Calculated properties

r2SCAN run on tetragonal ruthenium(IV) oxide in P4_2/mnm, no. 136, rutile-type structure, in shear on (010) along [001], other stresses relaxed (remark: run without spin, though a magnetic state lies lower at the highest stress; past the first instability in r2SCAN) finished: shortest interatomic distance d(Ru–O) at the highest stress for pairs that were neighbours before straining = 1.89 Å, max. Ru-O interatomic distance at max. stress (zero-strain neighbor list) = 2.09 Å